Computed values

- Nb-Mo-W-Pt compound Nb₆MoW₂Pt₃ (space group Immm): PET-OMat-S (machine-learned potential) (remark: doubtful: the cell and its end members may not have kept one structure) energy of mixing from Nb2MoPt and Nb2WPt in the Fm-3m structure -0.878 meV/atom